## gaseous CH3CF2, name: 1,1-difluoroethyl radical
G0W0@ωB97X-D3(BJ)//ωB97X-D3(BJ) results
remark: not checked against measurements
binding energy of occupied level 7 (counted from the highest, with levels of like energy grouped): 15.7 eV
binding energy of occupied level 8 (counted from the highest, with levels of like energy grouped): 15.9 eV
binding energy of occupied level 9 (counted from the highest, with levels of like energy grouped): 16.4 eV
binding energy of occupied level 10 (counted from the highest, with levels of like energy grouped): 17.5 eV
binding energy of occupied level 11 (counted from the highest, with levels of like energy grouped): 18.1 eV
binding energy of occupied level 12 (counted from the highest, with levels of like energy grouped): 18.5 eV

## ionization equilibrium [TaOF2(OH)2(H2O)]⁻ ⇌ H⁺ + [TaOF2(OH)3]²⁻ in water
PBE0-D3(BJ)/SMD//B3LYP-D4 with 12 explicit outer waters results
remark: the same calculation in ωB97M-V/SMD missed its lab check; the method's mean absolute error on like measurements is 2.2 log units
pKa at 25 °C: 8.1

## antipolar orthorhombic (Pbca) ZrO2 with Be on 3.12% of the cation sites and compensating vacancies on 1.56% of the O sites, clamped to the polar phase's (001) plane at 0% biaxial strain, in its own lowest orientation, one quasi-random Zr31BeO63 cell
HSE06 on r2SCAN+rVV10 geometries results
remark: not checked against measurements
highest filled level relative to the polar Pca21 film's (aligned at the anions): -0.03 eV
lowest empty level relative to the polar Pca21 film's (aligned at the anions): 0.12 eV

## a-GaZnO (Ga:Zn = 5:1), Ga atom (neighbours O at 1.82, 1.83, 1.86 and 1.88 Å; nearest metal Ga at 2.82 Å; 1.96 Å from the defect) at an O vacancy (charge +2; the missing O was bonded to 3 Ga; nearest metals Ga at 2.0 Å, Ga at 2.1 Å, Ga at 2.7 Å, Ga at 2.7 Å and Zn at 3.2 Å)
HSE06 on r2SCAN geometries results
remark: such values missed their lab check; a learned potential made the glass
quadrupole coupling C_Q of ⁷¹Ga: -21.3 MHz
field-gradient asymmetry η: 0.77

## hydroxylated α-quartz SiO2(10-10) with 7.6 vicinal silanols nm⁻², etch step (*O)3Si(OH) + HF(g) + H2O(g) → (*O)3SiF + H2O(g) + H2O(g) (HF replacing OH, with H2O as the proton's relay), simulation cell of 1.31 nm²
HSE06-D3(BJ)//r2SCAN+rVV10 with a CCSD(T) cluster correction results
remark: r2SCAN+rVV10 missed its lab check on barriers; the saddle may be that of another motion
activation barrier (from the adsorbed state): 1.35 eV
transition-state energy (relative to the separated reactants): 0.18 eV
reverse barrier (from the adsorbed products): 1.52 eV
overall barrier (largest rise from any state to a later one, desorption included): 1.37 eV

## gaseous LaH(vinyl)2, name: hydridodivinyllanthanum
binary-encounter-Bethe (BEB) theory on G0W0 levels//ωB97X-D3(BJ) results
remark: not checked against measurements
electron-impact ionization rate coefficient (Maxwellian electrons, kT = 2 eV): 1.2e-15 m³/s
electron-impact ionization rate coefficient (Maxwellian electrons, kT = 3 eV): 7.5e-15 m³/s
electron-impact ionization rate coefficient (Maxwellian electrons, kT = 5 eV): 3.7e-14 m³/s
electron-impact ionization rate coefficient (Maxwellian electrons, kT = 10 eV): 1.6e-13 m³/s

## As_2O≡Ga• near Al2O3 on cation-terminated In0.5Ga0.5As(001), 0.5 Å into the In0.5Ga0.5As from interface 2, the lower cation-terminated (001) face of In0.5Ga0.5As against Al2O3, total charge 0, reaction: Ga-Cl + H2O → Ga-OH + HCl
RPBE + transition-state theory with a kT/h prefactor results
remark: one path at one site in one model; not checked against measurements
log10 of the zero-point-corrected forward rate per second (at 125 °C): -7.6
log10 of the zero-point-corrected forward rate per second (at 400 °C): 1.0

## W [#229], vacancy-assisted Rh migration, occupying the W lattice site, associated with a missing W atom
RPBE on r2SCAN geometries results
remark: the same calculation in r2SCAN missed its lab check on differences between solutes
activation energy of diffusion with equilibrium vacancies: 4.29 eV
activation energy of diffusion at a fixed vacancy concentration: 1.05 eV

## wurtzite GaN, Ca–Ge complex (Ca_Ga–Ge_Ga), charge +1, spin 1/2, about C1 symmetry, nucleus: Ga with 4 N at 1.93 to 1.95 Å, 3.37 Å from the atom with the most spin
DFT-HSE06 results
remark: the isotropic part lacks core polarization
principal ⁶⁹Ga hyperfine value (smallest in size): -10.1 MHz
principal ⁶⁹Ga hyperfine value (middle in size): -11.5 MHz
principal ⁶⁹Ga hyperfine value (largest in size): -11.9 MHz

## an extra N atom in amorphous Ru72B28, mean over cells, without zero-point energy
RPBE on rescaled r2SCAN geometries results
remark: not checked against measurements; an unconverged hop may be higher; for H in metallic glasses such barriers are mostly above the measured ones; a learned potential made the glass
activation energy of permeation (per atom, from N2 gas): 2.21 eV

## zinc-blende AlAs [#216], Si–vacancy complex (Si_Al–Vac_As), most favourable atomic arrangement for each defect charge
DFT-HSE06 results
remark: it may have changed its form; not checked against measurements
change in formation energy at -2% biaxial strain in the (001) plane in the most favourable orientation (charge -1, Fermi level at the valence band top): -495 meV

## amorphous In-Ga-Zn oxide (In:Ga:Zn = 1:4:1), O atom (bonded to 2 In and 1 Ga; to 2 In, 1 Ga and 1 Zn without the defect; 3.99 Å from the defect) at interstitial H (charge -1; as H on metal; nearest metals Ga at 1.7 Å, Zn at 1.8 Å, Ga at 2.8 Å, Ga at 3.0 Å and Ga at 3.1 Å)
DFT-r2SCAN results
remark: such values missed their lab check; a learned potential made the glass; usually not the lowest form at this charge
quadrupole coupling C_Q of ¹⁷O: 4.73 MHz
field-gradient asymmetry η: 0.64

## gaseous SnH2(NH2)2, name: diamidodihydridotin
G0W0@ωB97X-D3(BJ)//ωB97X-D3(BJ) results
remark: not checked against measurements
binding energy of occupied level 2 (counted from the highest, with levels of like energy grouped): 10.5 eV
binding energy of occupied level 3 (counted from the highest, with levels of like energy grouped): 12.0 eV
binding energy of occupied level 4 (counted from the highest, with levels of like energy grouped): 12.1 eV
binding energy of occupied level 5 (counted from the highest, with levels of like energy grouped): 13.4 eV
binding energy of occupied level 6 (counted from the highest, with levels of like energy grouped): 16.2 eV
binding energy of occupied level 7 (counted from the highest, with levels of like energy grouped): 17.1 eV

## antipolar orthorhombic Pbca ZrO2 with a holmium cation fraction of 12.5% and a compensating oxygen-vacancy concentration of 3.12% of O sites, fully relaxed Zr28Ho4O62 supercell, one special quasi-random structure
DFT-PBEsol results
remark: not checked against measurements
shortest edge of the pseudocubic cell: 5.071 Å
middle edge of the pseudocubic cell: 5.131 Å
longest edge of the pseudocubic cell: 5.260 Å

## β-Si3N4 [#176], Ta-for-Si substitution
DFT-r2SCAN results
Bader charge of the Ta atom (defect charge +1): 2.61 e
Bader charge of the Ta atom (defect charge 0): 2.28 e
Bader charge of the Ta atom (defect charge -3): 2.08 e
Bader charge of the Ta atom (defect charge -4): 1.80 e

## Zr [#194], mode I cleavage on (0001), interlayer spacing 2.58 Å at the cleavage plane
DFT-r2SCAN results
remark: r2SCAN probably overstates the clean faces' magnetism
largest atomic magnetic moment (at a rigid opening of 1.4 Å): 0.10 μB
largest atomic magnetic moment (at a rigid opening of 1.9 Å): 0.21 μB
largest atomic magnetic moment (at a rigid opening of 2.6 Å): 0.29 μB
largest atomic magnetic moment (at a rigid opening of 3.6 Å): 0.36 μB
largest atomic magnetic moment (rigidly separated, far apart): 0.40 μB

## cubic Y2O3, Si–Zr complex (Si_Y–Zr_Y), charge +1, spin 1/2, on the Y site with 6 O at a mean 2.28 Å and the Y site with 6 O at a mean 2.28 Å, about C1 symmetry, nucleus: Zr with 6 O at 2.05 to 2.76 Å, part of the defect and with the most spin
r2SCAN on HSE06 geometries results
remark: hardly checked against measurements for such a metal; this charge is never the stable one; the orbital term is left out, and may be large; the isotropic part lacks core polarization; in a test radical the isotropic part was over 25% off the all-electron value
axial ⁹¹Zr hyperfine coupling b (A∥ = a + 2b): -11.6 MHz

## amorphous In-Ga-Zn oxide (In:Ga:Zn = 2:3:1), O atom (of those within 4 Å) whose 1s level changes most at interstitial H (charge -1)
HSE06 on r2SCAN geometries results
remark: such values missed their lab check; a learned potential made the glass; some sites aren't minima in HSE06; some sites include a lasting rearrangement of the glass; most sites probably have a lower form
size of the quadrupole coupling C_Q of ¹⁷O (mean over the 11 sites where it's bonded to 1 In and 2 Ga): 5.24 MHz
size of the quadrupole coupling C_Q of ¹⁷O (mean over the 3 sites where it's bonded to 1 In, 1 Ga and 1 Zn): 5.44 MHz

## a-GaZnO (Ga:Zn = 2:1), metal with a share of the trapped electrons at interstitial H (charge -1; with two electrons trapped on metals)
r2SCAN ΔSCF results
remark: not checked against measurements; a learned potential made the glass; some sites may ionize in a larger cell; some sites aren't minima in HSE06; most sites include a lasting rearrangement of the glass
scatter (1σ) of the core-level Zn 2p binding-energy shift (over 21 sites where that is Zn): 0.31 eV

## silicon (111) with a full monolayer of OH, one on each top-layer atom, etch step (*Si)3Si(OH) + H2O(g) → (*Si)2Si(OH)2 + *SiH (H2O breaking the Si-Si back bond), simulation cell of 1.15 nm²
transition-state theory on r2SCAN+rVV10 results
remark: this method missed its lab check on barriers
log10 of the rate of crossing the barrier in s⁻¹ (from the gas at 1 Torr, per free site, 250 °C): -8.4
log10 of the rate of crossing the barrier in s⁻¹ (from the gas at 1 Torr, per free site, 600 °C): -4.4
log10 of the rate constant of crossing the barrier in s⁻¹ (from the adsorbed state, 25 °C): -17.1
log10 of the rate constant of crossing the barrier in s⁻¹ (from the adsorbed state, 250 °C): -4.4
log10 of the rate constant of crossing the barrier in s⁻¹ (from the adsorbed state, 600 °C): 2.4

## normal spinel MgAl2O4, Fe at an interstitial site
r2SCAN with HSE06 band edges results
remark: a lower state may be missing; a charge may not be stable; the carriers may be the host's own
highest stable charge: 4 e

## a vacancy of O at the 180° domain wall on (010) in polar orthorhombic (Pca21) HfO2, with the tetragonal pattern kept and the polar layers in register, at -1% biaxial strain across the polar axis, charge 0, defect at (0.25, 0.75, 0.25) of the non-polar parent's cell, 3-fold O site, one defect per 53 Å² of wall, wall moving with oxygen staying in its cation tetrahedron
r2SCAN on r2SCAN+rVV10 geometries results
remark: not checked against measurements
barrier for the wall to step through the defect (easier direction): 0.104 eV
barrier for the wall to step through the defect (harder direction): 0.104 eV
highest overall climb for the wall to pass the defect (easier direction): 0.303 eV
highest overall climb for the wall to pass the defect (harder direction): 0.303 eV
barrier for the same area of wall without the defect: 0.235 eV

## amorphous In-Zn oxide (In:Zn = 1:3), In atom (bonded to 5 O; 3.70 Å from the defect) at an O vacancy with one H 3.5 Å away (charge -1; as H on metal; the missing O was bonded to 1 In and 3 Zn; the metals nearest to the vacant site are Zn at 1.5 Å, Zn at 2.0 Å, Zn at 2.1 Å, In at 2.1 Å and In at 3.5 Å)
LAK on r2SCAN geometries results
remark: such values missed their lab check, which had only other elements; a learned potential made the glass; it may ionize in a larger cell; metals trap two of the electrons, and in HSE06 such forms are almost never as stable as charge +1
quadrupole coupling C_Q of ¹¹⁵In: -161 MHz

## Mo((CH3)3CN)2(N(CH3)2)2* dissociating to Mo((CH3)3CN)(N(CH3)2)2* + (CH3)3CN* on Mo(321) with θ(Si) = 5.4 nm⁻², in-plane cell area 1.67 nm²
harmonic transition-state theory on r2SCAN+rVV10//rev-vdW-DF2 results
remark: the same calculation in rev-vdW-DF2 missed its lab check on clean surfaces' barriers; may be too fast, as any rise to the separated fragments isn't counted
log10 of the forward rate constant in s⁻¹ (200 °C): 4.3
log10 of the forward rate constant in s⁻¹ (300 °C): 5.9
log10 of the forward rate constant in s⁻¹ (400 °C): 7.1
log10 of the reaction probability per collision from the gas (300 °C): 0.0

## Al(Me-amd) adsorbed on Al-terminated Ni2Al3(10-11), Me-amd: N,N'-dimethylacetamidinate
optB88-vdW//rev-vdW-DF2 results
remark: the same calculation in rev-vdW-DF2 missed its lab check
formation energy (against Al(s), CH4(g), NH3(g) and H2(g)): 1.93 eV

## amorphous indium gallium zinc oxide with an atomic ratio of In:Ga:Zn = 2:1:2, O atom (bonded to 2 In, 1 Ga and 1 Zn; to 3 In and 1 Ga without the defect; 3.30 Å from the defect) at an O vacancy with one H 3.2 Å away (charge -1; as H on metal; the missing O was bonded to 1 In, 1 Ga and 2 Zn; the metals nearest to the vacant site are Ga at 1.5 Å, In at 1.9 Å, Zn at 2.2 Å, In at 3.0 Å and In at 3.6 Å)
DFT-r2SCAN results
remark: not checked against measurements; a learned potential made the glass; metals trap two of the electrons, and in HSE06 such forms are almost never as stable as charge +1; without the cell's charged background, about 0.2 eV higher per unit of positive charge; with the core hole its sign may differ
initial-state O 1s binding-energy shift (relative to its element's mean in the defect-free film): -0.28 eV
initial-state O 1s binding-energy shift (relative to the same atom without the defect): -0.14 eV

## polar Pca2₁ phase of Hf0.25Zr0.75O2 with 6.25 cat.% Ti, fully relaxed Zr23Hf7Ti2O64 supercell, one special quasi-random structure
DFT (LDA) results
remark: not checked against measurements
mean optical permittivity: 5.56

## ZrSiO4 [#141], N–P complex (N_O–P_Si), charge -1, spin 1/2, about C1 symmetry, nucleus: Si with 4 O at 1.61 to 1.63 Å, 3.68 Å from the atom with the most spin
DD-PBE0 on HSE06 geometries results
remark: this charge is never the stable one
net spin on the atom (in its Voronoi cell): 0.005 electrons

## reaction HF + AlCl2(PH2)(H2O) → PH3 + AlFCl2(H2O) in aqueous solution, undissociated species, c = 1 mol/L, pure H2O as implicit solvent only
DLPNO-CCSD(T)/CBS//B3LYP-D4 plus ωB97M-V/SMD solvation results
remark: checked against only a few measurements; the continuum hydrates HF too weakly
Gibbs energy of reaction at 25 °C: -141.5 kJ/mol

## substitutional fluorine impurity (F_O) in amorphous In-Ga-Zn-O of composition In:Ga:Zn = 1:1:2, O site, original bond lengths In–O 2.04 Å, Zn–O 2.07 Å, Zn–O 2.10 Å, In–O 2.17 Å
DD-PBE0 results
remark: a learned potential made the glass; not checked against measurements; one site in one model
Fermi level, counted upwards from the conduction band minimum, at which the ion takes two electrons and parts into a neutral O vacancy and a distant ion (charge +1): -0.14 eV

## diffusion of the pair of substitutional S and a vacancy on Si sites along the coincidence interface of Si-terminated CoSi2(111) with β-Si3N4(0001), matched at 4:1 surface cells, rotated by 0°, Si3N4 strained by -1.2% and -1.2%
DFT-r2SCAN results
remark: this method missed its lab check; an idealized interface; depends on the coverage, as the cell is narrow
segregation energy from the same defect in bulk CoSi2 (negative if bound): -0.64 eV

## formation of OsO3(SiH2ClO)Cl from OsO4 and SiH2Cl2 via gas-phase addition
CCSD(T)//ωB97X-D3(BJ) results
remark: not checked against measurements
reaction enthalpy at 298 K: 56.2 kJ/mol